Calculated properties

Q: What does r²SCAN+rVV10 give for a single quintuple layer of Al2SeTe2 in the α-In2Se3 type with Te-Al-Se-Al-Te atomic sheets from the bottom (uniform polarization reversal at fixed lattice, starting with the fourfold metal below and sixfold above, s is the path length over all atoms) (remark: not checked against measurements)?
A: The electric potential of the vacuum above relative to the vacuum below at s = 2.04 Å is -0.19 V and the electric potential of the vacuum above relative to the vacuum below at s = 2.29 Å is 0.00 V.